Computed values

tetragonal RuNiCu₄Al₆ (P4mm, no. 99); r²SCAN; N(E) within ~0.4 eV of EF 0.235 states/eV per atom
tetragonal ZnPbSe₂ (P4/mmm, no. 123); HSE; S-wave velocity of the polycrystalline material 1.971 km s⁻¹; θD^el 225.1 K
monoclinic ScHfTe₄ (P2/m, no. 10); r²SCAN+D3(BJ); cell parameter a 6.641 Å; b lattice parameter 3.972 Å; c-axis length 6.895 Å
hexagonal Co₂AgAl (P6̄m2, no. 187); PET-OMat-S (machine-learned potential); incompressibility 129 GPa